Calculated properties

[r2SCAN-D4//ωB97X-D3(BJ)] gaseous Te(OEt)2, name: diethoxotellurium (remark: not checked against measurements): IP_vert = 7.93 eV, adiabatic ionisation potential (AIP) = 7.54 eV, AEA = 1.35 eV, vertical photodetachment energy of the anion = 2.61 eV
[PBE0-D3(BJ)//ωB97X-D3(BJ)] gaseous OsCl3, name: osmium trichloride (remark: not checked against measurements): IP_vert = 9.20 eV, adiabatic ionisation potential (AIP) = 8.74 eV, electron affinity at the fixed neutral geometry = 2.55 eV, AEA = 2.86 eV
[ωB97M-V//ωB97X-D3(BJ)] gaseous GaMe2(OMe), name: methoxodimethylgallium (remark: not checked against measurements): IP_vert = 9.70 eV, adiabatic ionisation potential (AIP) = 8.80 eV
[PBE0-D3(BJ)//ωB97X-D3(BJ)] gaseous Hf(OMe)4(NCMe), name: (acetonitrile)tetramethoxohafnium (remark: not checked against measurements): IP_vert = 8.40 eV, adiabatic ionisation potential (AIP) = 7.72 eV, AEA = 0.39 eV, vertical photodetachment energy of the anion = 2.25 eV